Crystal  Space group  System  Theory  Remark  Result
AuPt2 (0001) surface  P-3m1  20.9 Å film  DFT-r2SCAN  -  surface energy 1.47 J/m²
WTi2O6  -  (10-10) film, about 13 Å thick (on the ordered crystal's own axes), with Mo for the outermost Ti  MS0  -  magnetic moment 0.13 μB per atom
AlRu5Ti4  P4/mmm  -  PBEsol+SOC  -  density of states within about 0.4 eV of the Fermi level 0.320 states/eV per atom
InGaSe2  Pmma  sheet, 2 layers  DFT (LDA)  -  hole mass (harmonic mean over directions) 2.522 m_e
PdZrSc2  P4/mmm  neutral Pd-on-Zr antisite defect (PdZr), 32-atom cell  DFT-PBEsol  -  density of states within about 0.4 eV of the Fermi level 1.020 states/eV per atom
InNi3  P63/mmc  Cr replacing In (CrIn), 1 in 6  DFT-PBEsol  -  density of states within about 0.4 eV of the Fermi level 1.230 states/eV per atom; net spin moment of the cell 0.032 μB; largest spin moment on one atom 0.797 μB
Mg4ZnSe5  R3m  -  DFT (LDA)  -  hole mass (harmonic mean over directions) 0.452 m_e
Sr2CuO2Br  R-3m  (11-20) surface, 8.0 Å film  DFT-r2SCAN  -  ionization energy 3.28 eV
SrRaBr4  R-3m  neutral Sr self-interstitial (Sr_i), 24-atom cell, from the pure elements  DFT-r2SCAN  -  formation energy 1.97 eV
AlIn4ScN6  C2  neutral N vacancy (VN) (next to 3 In and 1 Sc), 36-atom cell, from the pure elements  DFT-r2SCAN  -  formation energy 2.15 eV
Ga5In3P4As4  Cm  -  MACE-MPA-0+D3(BJ) (machine-learned potential)  -  formation energy -0.27 eV per atom
AlGa3As2Sb2 (010) surface  Cm  6.3 Å film  DFT-r2SCAN  -  electron affinity 4.73 eV
Ir  C2/m  neutral Ir vacancy (site 1 of 2), 27-atom cell, from the pure elements  DFT-PBEsol  -  formation energy 1.99 eV
CrMo3Ta2C6  P3m1  neutral C self-interstitial (C_i), 48-atom cell  optB88-vdW  -  density of states within about 0.4 eV of the Fermi level 0.357 states/eV per atom
Ga2Ti6As (10-10) surface  P-62m  6.0 Å film  DFT-r2SCAN  -  density of states within about 0.2 eV of the Fermi level 1.553 states/eV per atom
BiSn2Ag (010) surface  P21/m  13.0 Å film  DFT-HSE06  -  calculated band gap 0.00 eV
YRe4Si2  P42/mnm  (001) surface, 8.2 Å film  DFT-PBEsol  -  surface energy 3.04 J/m²
tetragonal manganese mononitride  -  -  PBEsol+DMFT  -  largest lasting moment of a d shell in the paramagnet 3.717 μB; largest instantaneous moment of a d shell 3.893 μB
Al2Ga3PAs4  Cm  -  DFT-PBEsol  -  longitudinal speed of sound in a polycrystal 5.429 km/s; transverse speed of sound in a polycrystal 3.119 km/s; elastic Debye temperature 366.9 K
YbCsS2  P63/mmc  Br replacing S (BrS), 1 in 16  r2SCAN+D3(BJ)-ATM  -  density of states within about 0.4 eV of the Fermi level 2.851 states/eV per atom
Sr2LaAg6  P6/mmm  (10-10) surface, 21.3 Å film  DFT-HSE06  -  work function 3.10 eV
CoAgCl3  Cmc21  2D sheet, 2 layers  HSE06+D3  not the ground state  largest spin moment on one atom 2.661 μB
Co2BaSi2  I4/mmm  Ni replacing Si (NiSi), 1 in 10  DFT-r2SCAN  -  substitution energy 3.12 eV
Cs2PoAt6 (111) surface  Fm-3m  20.7 Å film  optB88-vdW  -  calculated smallest direct gap 1.075 eV